DFT results

| crystal | system | method | remark | minimum bond distance r_min(O–Si) [Å] | maximum bond distance r_max(O–Si) [Å] | O–Mg(ads) bond length [Å] |
|---|---|---|---|---|---|---|
| α-cristobalite SiO2(101) surface with 4.9 single silanol groups per nm² | surface O atom (bonded to 2 Si, and to Mg of the adsorbate; 1.7 Å below the adsorbate-free surface's top heavy atom) beside the adsorbed product of the step O-Mg(C5H5)* + H2O → O-Mg(OH)* + CpH (earlier: MgCp2 binds at O-H and loses Cp as CpH), coverage 0.61 per nm² | r2SCAN+rVV10 | the product may have lower forms | 1.63 | 1.67 | 2.30 |